Computed values

Q: What does r²SCAN give for Y6Ge2C (P21/c, No. 14)?
A: The electrons per atom (filled shells, C 2p) is 3.4 and the band centre from the Fermi level (filled shells, C 2p) is -2.35 eV.

Q: What does r²SCAN give for YbHgO2 (R-3m)?
A: The electrons per atom (filled shells, O 2p) is 5.0 and the band centre from the Fermi level (filled shells, O 2p) is -3.66 eV.